cubic ScTiIrNi (F-43m, cubic), $\mathrm{Pt_{Ni}}$, 1 in 8 by TM -> density of states within about 0.4 eV of the Fermi energy 0.878 states/eV per atom
HfSTe, $\mathrm{Sn_{Hf}}$ (12-fold site) in a sheet, 1 in 12 by HISS (remark: doubtful) -> electron affinity (EA) 5.24 eV
tetragonal PtPdCuSn (I-4m2, tetragonal), $\mathrm{Au_{Pt}}$, 1 in 8 by HSE -> density of states within about 0.4 eV of the Fermi energy 0.304 states/eV per atom
hexagonal Nb$_{3}$MnSe$_{6}$ (P6$_{3}$22, hexagonal), $\mathrm{Sb_{Nb}}$ (site 2 of 2), 1 in 12 by GGA-PBEsol -> unit-cell edge length a 6.033 angstrom, cell length c 12.62 angstrom, mean distance between the dopant and its 6 nearest neighbours 2.788 angstrom, change in average atomic volume 1.703 %
tetragonal CuAl$_{2}$Se$_{4}$ (P-42m, tetragonal), $\mathrm{Sb_{Se}}$, 1 in 16 by r²SCAN -> density of states within about 0.4 eV of the Fermi energy 0.470 states/eV per atom
monoclinic ordered In$_{0.875}$Al$_{0.125}$As$_{0.625}$Sb$_{0.375}$ (Pm, monoclinic), $\mathrm{Te_{As}}$ (site 1 of 5), 1 in 10 by r²SCAN (remark: doubtful) -> substitution energy 0.39 eV
tetragonal ScGe (001) (I4$_{1}$/amd, tetragonal), 10.0 Å film by AM05 -> E$_{vac}$ − E$_{F}$ 2.43 eV
rhombohedral KO$_{3}$I (11-20), 9.2 Å film by GGA-PBEsol -> electron affinity (EA) 3.25 eV
(0001)-oriented Mo₃RbSe₃ surface (P6₃/m), 4.5 Å slab by GGA-PBEsol -> surface formation energy 0.96 J m-2
TaTi3C4 (Pm-3m) by GGA-PBEsol -> density of states within about 0.4 eV of the Fermi energy 0.260 states/eV per atom
tetragonal CsKSe (P4/nmm, tetragonal) by r²SCAN -> arithmetic mean of the Voigt and Reuss shear moduli 6.72 GPa, VRH Young's modulus 17.65 GPa, elastic modulus C$_{11}$ 26.82 GPa, elastic modulus C$_{12}$ 5.98 GPa, elastic modulus C$_{13}$ 12.92 GPa, elastic modulus C$_{33}$ 26.18 GPa
Y3PdZn2 (P4/mmm), (110) surface, 9.9 Å film by SG4 -> E$_{vac}$ − E$_{F}$ 3.24 eV
monoclinic Sc$_{3}$Cu$_{6}$Ga$_{5}$ (C2/m, monoclinic), neutral $\mathrm{Sc_{i}}$, 28-atom cell, from the pure elements by r²SCAN -> defect formation enthalpy ΔH$_{f}$ 1.02 eV
tetragonal MgPtIn (100) (I4mm, tetragonal), 5.2 Å film by DFT-LDA -> E$_{vac}$ − E$_{F}$ 4.35 eV
monoclinic Ba$_{3}$Mg$_{2}$As$_{4}$ (C2/m, monoclinic) by PET-OMat-S (machine-learned potential) -> enthalpy of formation -0.98 eV/atom
orthorhombic La$_{3}$GeS$_{2}$ (001) (Immm, orthorhombic), 18.8 Å film by r²SCAN -> density of states within about 0.2 eV of the Fermi energy 0.352 states/eV per atom
orthorhombic NbCrCo (Amm2, orthorhombic), neutral $\mathrm{v_{Cr}}$ (site 2 of 3), 36-atom cell, from the pure elements by HSE (remark: doubtful: it includes the strain energy of another functional's geometry) -> defect formation enthalpy ΔH$_{f}$ 1.10 eV
Ni2SiO4 (Fd-3m), W substituting for Ni, 25% W by BEEF-vdW (remark: doubtful: the moment doesn't fit the electron count, so bands are partly filled on this k-mesh) -> total magnetic moment per cell 6.43 μB, maximum local spin moment 1.485 μB
rhombohedral ordered MgSe$_{0.5}$Te$_{0.5}$ (R3m, rhombohedral), $\mathrm{Cl_{Se}}$, 1 in 16 by GGA-PBEsol -> calculated widest gap in the density of states around E$_{F}$ 1.567 eV, calculated energy separation between the highest filled and lowest empty states 0.000 eV
orthorhombic HfTi$_{2}$Co$_{2}$Li$_{3}$ (Ama2, orthorhombic) by r²SCAN (remark: doubtful) -> average nearest-neighbor distance 2.514 angstrom
tetragonal K$_{2}$OsO$_{2}$Cl$_{4}$ (I4/mmm, tetragonal) by HSE -> unit-cell edge length a 7.129 angstrom, cell length c 8.850 angstrom, calculated density 3.266 g/cm³, average nearest-neighbor distance 2.382 angstrom, minimum atomic pair distance r$_{min}$ 1.719 angstrom; vs experiment: a = 7, c = 8.77 Å (S1_2), density 3.42 g/cm³
Ir2Co8NiPt (C2) by BEEF-vdW (remark: doubtful: it includes the strain energy of another functional's geometry) -> enthalpy of formation 0.06 eV/atom
D024 TiPt$_{3}$, $\mathrm{Ge_{Ti}}$ (site 2 of 2), 1 in 12 by GGA-PBEsol -> density of states within about 0.4 eV of the Fermi energy 0.544 states/eV per atom
tetragonal Pd$_{5}$Ag$_{4}$ (100) (I4/mmm, tetragonal), 4.2 Å film by HSE -> E$_{vac}$ − E$_{F}$ 4.38 eV